Computed values

gaseous GaMe(AsH3)⁻, doublet, anion of: (arsine)(methyl)gallium; ωB97X-D3(BJ) (remark: more diffuse functions might bind the anion more; the ion is at best metastable); q_Hirshfeld(Ga) -0.41 e; charge on the methyl ligand from Hirshfeld population analysis -0.40 e; Hirshfeld charge on the arsine ligand -0.20 e; Hirshfeld atomic spin population of gallium 0.62; Hirshfeld spin population on CH₃ 0.07; Hirshfeld spin population on the arsine ligand 0.32
zinc-blende Ge0.5Si0.5 (space group F-43m, No. 216), iron substitutional on germanium (Fe_Ge); r²SCAN; Fe–Si nearest-neighbour bond length for charge 0 2.25 Å; iron displacement from the lattice site in the 0 charge state 0.08 Å; Fe–Si nearest-neighbour bond length for charge -1 2.23 Å; iron displacement from the lattice site in the -1 charge state 0.08 Å; Fe–Si nearest-neighbour bond length for charge -2 2.21 Å; iron displacement from the lattice site in the -2 charge state 0.04 Å
otherwise hydrogen-terminated Ge(001) 2x1 surface, reaction SiH3Cl(g) → SiH3* + Cl* (dissociative adsorption) at the two atoms of one dimer (bare Ge and bare Ge), 2.56 nm² cell; r2SCAN+rVV10; r(Si-Ge), bond formed, in the product geometry 2.38 Å; r(Cl-Ge), bond formed, in the product geometry 2.20 Å
amorphous SiN:H containing 20 at.% hydrogen (modeled as Si44N62H26), reaction Si-H + NH3 → Si-NH2 + H2 of one molecule with one Si-H bond, at one 1.48 Å bond picked as typical, with the attacked Si bonded to H at 1.48, N at 1.73, N at 1.74 and N at 1.81 Å, and the leaving H to 1 Si; transition-state theory on r2SCAN+rVV10 (remark: not checked against measurements; the glass is a bond-switching model; includes a lasting rearrangement of the glass; no tunnelling or back reaction); log10 of the reaction rate per bond in s⁻¹ at 400 °C, in equilibrium with the gas at 1 bar -8.7; log10 of the reaction rate per bond in s⁻¹ at 900 °C, in equilibrium with the gas at 1 bar -2.9
wurtzite CoO(0001) with 5.7 bridging OH per nm² (a model of cobalt's native oxide), reaction Ru(dmbd)(CO)3 → Ru(dmbd)(CO)2* + CO (Ru(dmbd)(CO)3 = tricarbonyl(2,3-dimethylbutadiene)ruthenium), 1.40 nm² cell; HSE06-D3(BJ)//r2SCAN+rVV10 (remark: not checked against measurements); ΔE, separated reactants → adsorbed products 0.30 eV; reaction energy between isolated reactants and isolated products 0.38 eV; E_des of the gaseous product 0.08 eV
the aqueous cleavage of the Si-O bond of Si(OH)3-OTi(OH)3 (a cluster model of a silicate of Ti) by H3PO4, 3 further explicit waters, etchant at 1 mol/L, associative path; ωB97M-V/SMD//B3LYP-D4 (remark: this method missed its lab check; the change with temperature is unreliable; a lower path may exist; the metal has fewer neighbors than in many solids, so may react far more easily than its film; the metal may hold too few waters; forms with a further bridge, which can be much lower, were left out); Gibbs free energy of activation ΔG‡ at 80 °C for the greatest climb from the reactants or any previously reached minimum 87.5 kJ mol⁻¹; log10 of the reaction rate per bond in 1/s from the Eyring equation at 80 °C with 1 M etchant -0.1; Gibbs free energy of activation ΔG‡ at 160 °C for the greatest climb from the reactants or any previously reached minimum 106.8 kJ mol⁻¹; log10 of the reaction rate per bond in 1/s from the Eyring equation at 160 °C with 1 M etchant 0.1
SiF4 adsorbed on Ni/Si-terminated NiSi(111); detailed balance with unit sticking on optB88-vdW//rev-vdW-DF2 (remark: the same calculation in rev-vdW-DF2 missed its lab check on binding energies); log10 of the desorption rate constant in s⁻¹ at 200 °C 12.1; log10 of the desorption rate constant in s⁻¹ at 300 °C 12.5; log10 of the desorption rate constant in s⁻¹ at 400 °C 12.7
aqueous-phase reaction of HF2⁻ with the hydrogen-terminated Si10 cage that cleaves the SiF-Si bond at a corner representing the (111) surface, 3 further explicit waters, etchant at 1 mol/L, associative path; ωB97M-V/C-PCM//B3LYP-D4 (remark: this method missed its lab check; no saddle was found, so a constrained structure stands in for it); ΔG_TS2 (Si-Si breaking, T = 25 °C, relative to the free reactants) 75.0 kJ mol⁻¹
Nb4N5 (space group I4/m, No. 87), r2SCAN structure; LAK + Boltzmann transport with a constant mean free path (remark: not checked against measurements); three-axis average of the transverse orbital MR at a field-mean free path product of 100 T nm 0.82 %; three-axis average of the transverse orbital MR at a field-mean free path product of 1000 T nm 29 %; three-axis-averaged longitudinal orbital magnetoresistance at Bλ = 100 T·nm 0.17 %; three-axis-averaged longitudinal orbital magnetoresistance at Bλ = 1000 T·nm 4.8 %
densified amorphous SiO2, one NH3 molecule, at one cell's lowest site, centred 2.89 Å from the nearest atom of the undisturbed glass, closest contact H to O 2.24 Å; r2SCAN+rVV10 (remark: not checked against measurements; the glass is a bond-switching model); solution energy (relative to the free gas, negative if bound) -0.61 eV; zero-point vibrational energy (ZPVE) correction to the solution energy 0.08 eV
reaction B(CF3)Cl2(g) + e⁻ → B(CF3)Cl(g) + Cl⁻(g); ωB97M-V//ωB97X-D3(BJ) (remark: not checked against measurements); thermochemical threshold at 0 K 1.74 eV
a free-standing (001) film of 6 cation layers cut from polar orthorhombic (Pca21) HfO2, polar axis c, 1×2 cell, with 2 × (OH⁻ added on the positive face and H⁺ added on the negative face), doped with 1 La for Hf and 1 F for O per 52 Å² cell, dopants in the outermost cation layer at the polarization's positive face; LDA on r2SCAN+rVV10 geometries (remark: the same calculation in r2SCAN+rVV10 missed its lab check); energy change on moving La from the middle of the film to the given site (negative if favorable) -1.194 eV per La
cleavage of adsorbed CH3O into adsorbed CH3 and one O adatom on the Si-terminated (021) face of TiSi2 in the C49 structure (lattice constants ordered a < c < b); harmonic transition-state theory on optB88-vdW//rev-vdW-DF2 (remark: the same calculation in rev-vdW-DF2 missed its lab check on barriers); log10 of the forward rate coefficient in s⁻¹ at 200 °C -1.5; log10 of the forward rate coefficient in s⁻¹ at 300 °C 1.0; log10 of the forward rate coefficient in s⁻¹ at 400 °C 2.8; log10 of the reverse rate constant in s⁻¹ at 300 °C, per site at unit coverages -9.6
hydrogenated amorphous silicon carbonitride (SiCN:H) with 21% H (modelled as Si46N32C26H28), one Cl2 molecule, at one cell's lowest site, centred 2.6 Å from the nearest atom of the undisturbed glass, closest contact Cl to H 2.38 Å; PBE0-D3(BJ) on r2SCAN+rVV10 geometries (remark: not checked against measurements; the glass is a bond-switching model; for the intact gas, which may also react with the glass); solution energy (relative to the free gas, negative if bound) -0.62 eV
reaction Ru(tmm)(CO)3(g) + AlCl3(g) + 1/2 H2(g) → RuAl(s) + 2 C2H2(g) + 3 CO(g) + 3 HCl(g), tmm: trimethylenemethane; CCSD(T) with measured sublimation enthalpies and rev-vdW-DF2's formation energy of the solid; reaction enthalpy at 298 K 7.27 eV
3C-SiC, hydrogen interstitial (H_i), with the pure elements as reservoirs; HSE06 (remark: not checked against measurements); defect formation energy E^f for a mid-gap Fermi level 1.70 eV; q minimizing the formation energy E_f(q) at E_F = E_g/2 above the VBM 1 e; E_f(q = +1, E_F = E_VBM) 0.59 eV; E_f(q = -1, E_F = E_VBM) 4.09 eV
isolated Na⁰–Hg⁰ atom pair, lowest electronic state found, relative to the separate atoms; scalar-relativistic Hartree-Fock (remark: not checked against measurements); interaction potential at an internuclear distance of 0.6 Å 746.9 eV; interaction potential at an internuclear distance of 0.7 Å 442.1 eV; interaction potential at an internuclear distance of 0.8 Å 274.3 eV; interaction potential at an internuclear distance of 0.9 Å 176.4 eV; interaction potential at an internuclear distance of 1 Å 115.7 eV; interaction potential at an internuclear distance of 1.1 Å 76.44 eV
gaseous AlMe2(NEt2), name: (diethylamido)dimethylaluminium; ωB97M-V//ωB97X-D3(BJ); N 2p contribution to the orbital from which the electron is removed in vertical ionisation 71 %; C 2p contribution to the orbital from which the electron is removed in vertical ionisation 11 %; H 1s contribution to the orbital from which the electron is removed in vertical ionisation 8 %; Al 3p contribution to the orbital from which the electron is removed in vertical ionisation 6 %; root-mean-square radius of the orbital emptied on vertical ionisation 1.6 Å
deprotonation of [Ce(NO3)(H2O)7]²⁺ in water to give [Ce(NO3)(OH)(H2O)6]⁺ and H⁺, ligand, in any protonation state: nitrate; PBE0-D3(BJ)/SMD//B3LYP-D4 with 12 explicit outer waters (remark: the same calculation in ωB97M-V/SMD missed its lab check; the method's mean absolute error on like measurements is 2.2 log units); −log₁₀ K_a (T = 25 °C) 3.8
β-Si3N4(0001) terminated with 6.0 NH2/nm² and 6.0 NH/nm², etch step (*N)2SiF2 + H2(g) → (*N)SiHF2 + *NH (H2 breaking the Si-N back bond; once the site has reacted with 1 HF; the site also has a dative bond to *NH2), 1.50 nm² cell; HSE06-D3(BJ)//r2SCAN+rVV10 (remark: not checked against measurements; other bonds change too); reaction energy relative to the separated reactants 0.02 eV; ΔE_rxn (separated reactants → product, most favourable site found) -0.01 eV
gas-phase dissociative electron attachment e⁻ + CpH → Cp + H⁻, parent molecule: cyclopentadiene; r2SCAN-D4//ωB97X-D3(BJ) (remark: not checked against measurements); thermochemical threshold at 0 K 2.58 eV
gaseous Ta(CH2Ph)Cl4, name: (benzyl)tetrachlorotantalum; binary-encounter-Bethe (BEB) theory on Hartree-Fock orbitals with an ωB97M-V threshold (remark: not checked against measurements; Hartree-Fock's electronic state may differ from DFT's); electron-impact total ionization cross section (TICS) at 10 eV 0.226 Å²; electron-impact total ionization cross section (TICS) at 12 eV 0.940 Å²; electron-impact total ionization cross section (TICS) at 15 eV 3.73 Å²; electron-impact total ionization cross section (TICS) at 20 eV 10.5 Å²; electron-impact total ionization cross section (TICS) at 30 eV 20.2 Å²; electron-impact total ionization cross section (TICS) at 50 eV 28.3 Å²
non-crystalline In2O3, In atom (bonded to 5 O; 2.85 Å from the defect) at an O vacancy (charge +2; the missing O was bonded to 4 In; nearest metals In at 2.2 Å, In at 2.5 Å, In at 2.9 Å, In at 3.0 Å and In at 3.6 Å); r²SCAN (remark: such values missed their lab check, which had only other elements; a learned potential made the glass); C_Q (e²qQ/h) of ¹¹⁵In 299 MHz; EFG asymmetry parameter η 0.37
the gas-phase dissociative ionization e⁻ + CoOBr → CoBr⁺ + O + 2 e⁻; PBE0-D3(BJ)//ωB97X-D3(BJ) (remark: not checked against measurements); thermochemical threshold at 0 K 12.54 eV